LDA on r2SCAN+rVV10 geometries predicts that a Pca2_1 Hf0.5Zr0.5O2(111) ferroelectric capacitor with V(111) electrodes under short-circuit boundary conditions (6-cation-layer monodomain ordered-alloy film, abrupt interfaces, body-centered cubic vanadium strained to match, cubic fluorite as the polarization reference) (remark: not checked against measurements; an electrode reconstructed) has an out-of-plane electric field in the film (negative if it opposes the polarization) of 1.1 MV/cm. self-consistent HSE06 on r2SCAN+rVV10 geometries predicts that a short-circuited TiC(111)/Al0.67Sc0.33N(0001)/TiC(111) capacitor with a wurtzite film and Ti-terminated electrodes (thickness = 8 cation planes, lower-concentration cation in ordered zigzag chains, misfit strain applied to the rock-salt TiC electrodes, abrupt interfaces and a single domain assumed) (remark: not checked against measurements; the electrode is strained by up to 7.1%; a band edge is near the Fermi level in r2SCAN+rVV10, so carriers may spill into the film; a hybrid is unreliable in the metal) has an out-of-plane electric field in the film (negative if it opposes the polarization) of -3.4 MV/cm. LDA on r2SCAN+rVV10 geometries predicts that an MFM capacitor at V = 0 (film: Pca21 Hf0.5Zr0.5O2 (111), both electrodes: Ru (0001)) (single-domain ordered-alloy slab with 6 cation planes, hexagonal close-packed ruthenium strained to match it, abrupt contacts, P = 0 for cubic fluorite, fluorine excess of 1/2 per outermost cation at the top contact, P directed toward it) (remark: not checked against measurements) has an out-of-plane electric field in the film (negative if it opposes the polarization) of 1.5 MV/cm. PBEsol on r2SCAN+rVV10 geometries gives a short-circuited thin-film capacitor of (001)-oriented P4mm PbTiO3 contacted by the RuO2 planes of two SrRuO3(001) electrodes (17 cation layers, PbO-terminated, -3% biaxial strain, cubic perovskite SrRuO3 strained to match the film, abrupt interfaces, single domain) (remark: not checked against measurements; sensitive to spin; carriers spilled into the film in r2SCAN+rVV10, so barriers and fields reflect a pinned band edge, not the interface) an out-of-plane electric field in the film (negative if it opposes the polarization) of -4.8 MV/cm. TASK on r2SCAN+rVV10 geometries gives an MFM capacitor at V = 0 (film: Pca21 Hf0.5Zr0.5O2 (001), both electrodes: TiN (111) with Ti termination) (single-domain ordered-alloy slab with 10 cation planes, rock-salt-structured TiN strained to match it, abrupt contacts, P = 0 for cubic fluorite) (remark: not checked against measurements; the film became distorted at an interface) an out-of-plane electric field in the film (negative if it opposes the polarization) of -2.2 MV/cm. TASK on r2SCAN+rVV10 geometries predicts that a TiC(001)/P4mm-BaTiO3(001)/TiC(001) capacitor under short-circuit boundary conditions (16 cation planes thick, ending in TiO2 below and BaO above, rock-salt TiC strained to fit the film, abrupt single-domain model, polarized away from the top interface) (remark: not checked against measurements; the electrode is strained by up to 8.2%; sensitive to the k-mesh; carriers spilled into the film in r2SCAN+rVV10, so barriers and fields reflect a pinned band edge, not the interface) has an out-of-plane electric field in the film (negative if it opposes the polarization) of 0.1 MV/cm. RPBE on r2SCAN+rVV10 geometries gives a shorted capacitor of polar (Pca21) Hf0.5Zr0.5O2 (001) between W(110) electrodes (8 cation planes thick, ordered alloy, bcc W strained to fit the film, abrupt single-domain model, polarization counted from cubic fluorite, with Ti in place of all the outermost cations at its top interface, polarized away from the top interface) (remark: not checked against measurements) an out-of-plane electric field in the film (negative if it opposes the polarization) of 0.8 MV/cm. LDA on r2SCAN+rVV10 geometries gives a shorted capacitor of tetragonal (P4mm) BaTiO3 (001) between Ni-ended NiAl(001) electrodes (17 cation planes thick, ending in BaO, CsCl-type NiAl strained to fit the film, abrupt single-domain model) (remark: not checked against measurements; a band edge may be pinned at the Fermi level) an out-of-plane electric field in the film (negative if it opposes the polarization) of -0.7 MV/cm. self-consistent HSE06 on r2SCAN+rVV10 geometries gives (0001)-oriented wurtzite-type Al0.67Sc0.33N between Zr(0001) electrodes at zero bias (film thickness 8 cation layers, ordered zigzag chains of the minor cation, hcp Zr constrained to the film's in-plane lattice, one domain) (remark: not checked against measurements; an interface reacted; a hybrid is unreliable in the metal) an out-of-plane electric field in the film (negative if it opposes the polarization) of 0.3 MV/cm. LDA on r2SCAN+rVV10 geometries gives an MFM capacitor at 0 V (ferroelectric: Pca21 HfO2 (001), both electrodes: Si-terminated MoSi2 (001)) (8 cation planes thick, tetragonal MoSi2 strained to fit the film, abrupt single-domain model, polarization counted from cubic fluorite) (remark: not checked against measurements) an out-of-plane electric field in the film (negative if it opposes the polarization) of 3.5 MV/cm. TASK on r2SCAN+rVV10 geometries predicts that a shorted capacitor of wurtzite Al0.67Sc0.33N (0001) between SrO-ended SrMoO3(001) electrodes (8 cation planes thick, ordered alloy with zigzag chains of the rarer cation, cubic perovskite SrMoO3 strained to fit the film, abrupt single-domain model) (remark: not checked against measurements; an electrode reconstructed; sensitive to spin; carriers spilled into the film in r2SCAN+rVV10, so barriers and fields reflect a pinned band edge, not the interface) has an out-of-plane electric field in the film (negative if it opposes the polarization) of -18.8 MV/cm. LDA on r2SCAN+rVV10 geometries gives a shorted capacitor of wurtzite AlN (0001) between Si-ended NiSi2(111) electrodes (8 cation planes thick, fluorite-type NiSi2 strained to fit the film, abrupt single-domain model) (remark: not checked against measurements; the electrode is strained by up to 5.8%; an electrode reconstructed) an out-of-plane electric field in the film (negative if it opposes the polarization) of 5.0 MV/cm. r2SCAN+rVV10 predicts that a tetragonal P4mm PbTiO3(001) ferroelectric capacitor with Pd(001) electrodes under short-circuit boundary conditions (17 cation planes thick, ending in TiO2, fcc Pd strained to fit the film, abrupt single-domain model) (remark: not checked against measurements; carriers spilled into the film in r2SCAN+rVV10, so barriers and fields reflect a pinned band edge, not the interface) has an out-of-plane electric field in the film (negative if it opposes the polarization) of -3.3 MV/cm. LDA on r2SCAN+rVV10 geometries predicts that the Ir(110)/w-AlN(0001)/Ir(110) capacitor in short circuit (film thickness 8 cation planes, face-centered cubic iridium strained in-plane to match the film, atomically sharp interfaces, single-domain state) (remark: not checked against measurements) has an out-of-plane electric field in the film (negative if it opposes the polarization) of -2.8 MV/cm. LDA on r2SCAN+rVV10 geometries gives an MFM capacitor at V = 0 (film: Pca21 ZrO2 (001), both electrodes: Pd (111)) (thickness 8 cation planes, fcc-Pd strained in plane to the ferroelectric, atomically sharp interfaces, monodomain, polarization with respect to the cubic fluorite phase) (remark: not checked against measurements; the electrode is strained by up to 5.9%) an out-of-plane electric field in the film (negative if it opposes the polarization) of 1.7 MV/cm. LDA on r2SCAN+rVV10 geometries gives a tetragonal P4mm BaTiO3(001) ferroelectric capacitor with Pt(001) electrodes under short-circuit boundary conditions (17 cation planes thick, ending in TiO2, fcc Pt strained to fit the film, abrupt single-domain model) (remark: not checked against measurements; carriers spilled into the film in r2SCAN+rVV10, so barriers and fields reflect a pinned band edge, not the interface) an out-of-plane electric field in the film (negative if it opposes the polarization) of -1.6 MV/cm. RPBE on r2SCAN+rVV10 geometries gives a tetragonal P4mm PbTiO3(001) ferroelectric capacitor with Pt(001) electrodes under short-circuit boundary conditions (16 cation planes thick, ending in TiO2 below and PbO above, fcc Pt strained to fit the film, abrupt single-domain model, polarized toward the top interface) (remark: not checked against measurements) an out-of-plane electric field in the film (negative if it opposes the polarization) of -0.2 MV/cm. r2SCAN+rVV10 gives a short-circuited MIM structure (insulator: wurtzite GaN(0001), electrodes: CoAl(110)) (thickness = 8 cation planes, misfit strain applied to the CsCl-type CoAl electrodes, abrupt interfaces and a single domain assumed) (remark: not checked against measurements; sensitive to spin) an out-of-plane electric field in the film (negative if it opposes the polarization) of 4.7 MV/cm. RPBE on r2SCAN+rVV10 geometries predicts that a TaN(001)/Pca2_1-HfO2(001)/TaN(001) capacitor under short-circuit boundary conditions (film thickness 8 cation planes, misfit strain taken up by rock-salt TaN, sharp interfaces, no domain walls, P measured from cubic fluorite) (remark: not checked against measurements; the electrode is strained by up to 6.4%; an electrode reconstructed) has an out-of-plane electric field in the film (negative if it opposes the polarization) of -3.9 MV/cm. TASK on r2SCAN+rVV10 geometries predicts that a shorted capacitor of wurtzite AlN (0001) between N-ended TiN(111) electrodes (8 cation planes thick, rock-salt TiN strained to fit the film, abrupt single-domain model) (remark: not checked against measurements; an electrode reconstructed; sensitive to the k-mesh) has an out-of-plane electric field in the film (negative if it opposes the polarization) of 3.0 MV/cm. r2SCAN+rVV10 gives a short-circuited thin-film capacitor of (001)-oriented P4mm BaTiO3 contacted by the RuO2 planes of two SrRuO3(001) electrodes (17 cation planes thick, ending in BaO, cubic perovskite SrRuO3 strained to fit the film, abrupt single-domain model, with Pb in place of all the outermost cations at its top interface, polarized away from the top interface) (remark: not checked against measurements; a band edge is near the Fermi level in r2SCAN+rVV10, so carriers may spill into the film) an out-of-plane electric field in the film (negative if it opposes the polarization) of -2.1 MV/cm. PBEsol on r2SCAN+rVV10 geometries predicts that an m-phase (P21/c) HfO2(001) capacitor with Mo(110) top and bottom electrodes shorted together (8 cation planes thick, clamped to the polar phase's lattice, twofold axis a along the polar phase's long axis, bcc Mo strained to fit the film, abrupt single-domain model) (remark: not checked against measurements) has an out-of-plane electric field in the film (magnitude) of 0.0 MV/cm. r2SCAN+rVV10 predicts that a tetragonal P4mm KNbO3(001) ferroelectric capacitor with Ag(001) electrodes under short-circuit boundary conditions (17 cation planes thick, ending in NbO2, fcc Ag strained to fit the film, abrupt single-domain model, polarity named as it started) (remark: not checked against measurements; the film lost most of its polarization as it relaxed; sensitive to the k-mesh; carriers spilled into the film in r2SCAN+rVV10, so barriers and fields reflect a pinned band edge, not the interface; rough, as the potential in the film isn't linear) has an out-of-plane electric field in the film (negative if it opposes the polarization) of 0.1 MV/cm. r2SCAN+rVV10 predicts that a Pca2_1 Hf0.5Zr0.5O2(111) ferroelectric capacitor with Mo(111) electrodes under short-circuit boundary conditions (6-cation-layer monodomain ordered-alloy film, abrupt interfaces, body-centered cubic molybdenum strained to match, cubic fluorite as the polarization reference) (remark: not checked against measurements; the electrode is strained by up to 7.2%) has an out-of-plane electric field in the film (negative if it opposes the polarization) of 2.1 MV/cm. RPBE on r2SCAN+rVV10 geometries gives a shorted capacitor of wurtzite Ga0.67Sc0.33N (0001) between Ti-ended TiN(111) electrodes (8 cation planes thick, ordered alloy with zigzag chains of the rarer cation, rock-salt TiN strained to fit the film, single domain) (remark: not checked against measurements; an interface reacted) an out-of-plane electric field in the film (negative if it opposes the polarization) of -3.9 MV/cm. LDA on r2SCAN+rVV10 geometries gives a shorted capacitor of wurtzite AlN (0001) between Ru(0001) electrodes (10 cation planes thick, hcp Ru strained to fit the film, abrupt single-domain model) (remark: not checked against measurements; sensitive to the k-mesh) an out-of-plane electric field in the film (negative if it opposes the polarization) of 0.8 MV/cm. RPBE on r2SCAN+rVV10 geometries predicts that a short-circuited CoSi2(111)/Al0.75Sc0.25N(0001)/CoSi2(111) capacitor with a wurtzite film and Si-terminated electrodes (8 cation planes thick, ordered alloy with zigzag chains of the rarer cation, fluorite-type CoSi2 strained to fit the film, abrupt single-domain model) (remark: not checked against measurements; an electrode reconstructed) has an out-of-plane electric field in the film (negative if it opposes the polarization) of 2.6 MV/cm. RPBE on r2SCAN+rVV10 geometries predicts that a shorted capacitor of polar (Pca21) ZrO2 (001) between RuAl(110) electrodes (8 cation planes thick, CsCl-type RuAl strained to fit the film, abrupt single-domain model, polarization counted from cubic fluorite) (remark: not checked against measurements) has an out-of-plane electric field in the film (negative if it opposes the polarization) of 1.0 MV/cm. PBEsol on r2SCAN+rVV10 geometries predicts that an MFM capacitor at V = 0 (film: Pca21 HfO2 (001), both electrodes: ZrN (111) with N termination) (film thickness 8 cation planes, misfit strain taken up by rock-salt ZrN, sharp interfaces, no domain walls, P measured from cubic fluorite) (remark: not checked against measurements; the electrode is strained by up to 6.9%; an electrode reconstructed) has an out-of-plane electric field in the film (negative if it opposes the polarization) of 6.4 MV/cm. TASK on r2SCAN+rVV10 geometries predicts that a short-circuited HfN(111)/Al0.67Sc0.33N(0001)/HfN(111) capacitor with a wurtzite film and N-terminated electrodes (thickness = 8 cation planes, lower-concentration cation in ordered zigzag chains, misfit strain applied to the rock-salt HfN electrodes, abrupt interfaces and a single domain assumed) (remark: not checked against measurements; an electrode reconstructed) has an out-of-plane electric field in the film (negative if it opposes the polarization) of -5.4 MV/cm. PBEsol on r2SCAN+rVV10 geometries gives an MFM capacitor at V = 0 (film: Pca21 ZrO2 (001), both electrodes: Mo (110)) (t = 8 cation planes, Mo (bcc) strained to film, abrupt, single-domain, P relative to Fm-3m fluorite) (remark: not checked against measurements) an out-of-plane electric field in the film (negative if it opposes the polarization) of -1.1 MV/cm. r2SCAN+rVV10 predicts that the Al(111)/w-Al0.67Sc0.33N(0001)/Al(111) capacitor in short circuit (8 cation planes thick, ordered alloy with zigzag chains of the rarer cation, fcc Al strained to fit the film, abrupt single-domain model, with 1/3 N removed for each outermost cation at its top interface, polarized away from the top interface) (remark: not checked against measurements) has an out-of-plane electric field in the film (negative if it opposes the polarization) of 2.0 MV/cm.